Compound & Symmetry & Theory & Result \\
\hline
BaAg₂TiO₄ & I222 & r²SCAN shifted to the HSE06 gap & refractive index along the a axis at 589 nm 2.16; refractive index along the b axis at 589 nm 2.19; nc(589 nm) 2.18 \\
Cs₅RbZnCoO₅ & Cm & r²SCAN+U+rVV10 shifted to the HSE06 gap & n(589 nm) at 35° from the a axis 1.90; refractive index along the b axis at 589 nm 1.94; n (λ = 589 nm, E at 43° to c) 1.97 \\
C₁₅H₁₈Cl₂O₃ & P1̄ & r²SCAN+rVV10 shifted to the HSE06 gap & refractive index for 589 nm light polarised at an angle of 55° to the b-axis 1.58; n(589 nm) at 38° from the a axis 1.75; n (λ = 589 nm, E at 32° to c) 1.78 \\
CuMgPdO4 & Imma & r²SCAN shifted to the HSE06 gap & refractive index along the a axis at 589 nm 2.46; refractive index along the b axis at 589 nm 2.53; nc(589 nm) 2.51 \\